formula  system  theory  remark  isotropic hyperfine interaction with the ²⁹Si nucleus [MHz]  ²⁹Si anisotropic hyperfine parameter b (with A∥ = a + 2b) [MHz]
4H-SiC  Be<sub>Si</sub>-Ti<sub>Si</sub>, 4H polytype, charge 0, spin 1, on the hexagonal site of Si and the quasi-cubic site of Si, about Cs symmetry, nucleus: Si with 4 C at 1.86 to 1.90 Å, 1.86 Å from the atom with the most spin, mean of 2 alike  DD-PBE0 on HSE06 geometries  the isotropic part lacks core polarization  11.3  0.20